With HISS, we obtain for a neutral C vacancy (V(C)) (5-fold site) in RbC (space group Pnma, #62) (32-atom simulation cell) a calculated largest gap near EF of 1.900 eV, a calculated energy gap between occupied and unoccupied states of 1.900 eV, a cell spin magnetic moment of 2 Bohr magnetons and a maximum local spin moment of 1.603 Bohr magnetons.
With r2SCAN+D3(BJ), we obtain for Sn₂PtS₆ (space group C2/m, #12) a V/N of 21.6 Å3/atom.
Calculations on Sn₄Ge₆S₂Te₅Se₃ (space group Pm, #6) with LDA yield a calculated electronic band gap of 0.00 eV.
Calculations on LaUAs₂(110) surface (space group P4/mmm, #123) (11.8-Å-thick slab) with PBEsol+D3(BJ) yield a WF of 3.42 eV.
Calculations on In substituting for Sn (site 2 of 3) in Sn3PtS3Se5 (space group P3m1) (1 in 9) with r2SCAN+rVV10 yield an a-axis length of 3.754 angstrom, a c of 22.88 angstrom, a mean dopant–neighbour distance over the 6 closest atoms of 2.682 angstrom and a ΔV_atom/V_atom of -2.290 %.
Calculations on an As dopant on a N site (As(N)) (site 4 of 8) in Y₃Sc₅N₈ (space group Cm, #8) (1-in-16 replacement) with vdW-DF3-opt1 yield a calculated energy gap between occupied and unoccupied states of 0.000 eV.
With r²SCAN, we obtain for Co₂Ga₂Ge(101̄0) surface (space group P3̄m1, #164) (6.8-Å-thick slab) a surface energy per unit area of 1.85 J m⁻².
Calculations on Ba₅Ca(110) surface (space group P4/mmm, #123) (10.3-Å-thick slab) with HSE06 yield a calculated electronic band gap of 0.00 eV.
With PET-OMat-S (machine-learned potential), we obtain for a neutral Fe vacancy (V(Fe)) in MoFeIr₆ (space group P4/mmm, #123) (32-atom supercell, referenced to the pure elements) (remark: not the ground state) an E_form of 1.84 eV.
Calculations on Ti₅WRu₆ (space group Immm, #71) with PET-OMat-S (machine-learned potential) yield a V/N of 14.7 Å3/atom.
With r²SCAN, we obtain for ordered CdSe₀.₇₅Te₀.₂₅ (space group Amm2, #38) an a-axis length of 4.416 angstrom, a b-axis length of 8.829 angstrom and a c of 12.47 angstrom.
With HSE06, we obtain for a Cd dopant on a Ga site (Cd(Ga)) in TiMo₂GaC₂ (space group P6₃/mmc, #194) (1-in-8 replacement) a DOS within ~0.4 eV of EF of 0.324 states/eV per atom.
Calculations on Cr substituting for Si in BaSi2 (space group P4332) (1 in 16) with HSE06 (remark: doubtful) yield a cell spin magnetic moment of 4 Bohr magnetons.
Calculations on HfV₂Ga₄(101) surface (space group I4/mmm, #139) (4.0-Å-thick slab) with HSEsol yield a DOS within ~0.2 eV of EF of 0.753 states/eV per atom.
Calculations on a neutral F vacancy (site 3 of 3) in MgCoF5 (space group C2/c) (28-atom cell, from the pure elements) with HSE06 (remark: not the ground state; doubtful: it includes the strain energy of another functional's geometry) yield an E_form of 2.65 eV.
With HSE12s+SOC, we obtain for a (001)-oriented slab of Ni₅GeAs₂ (about 11 Å thick, orientation given in the ordered crystal's axes, with antimony in place of the outermost arsenic) a calculated electronic band gap of 0.00 eV.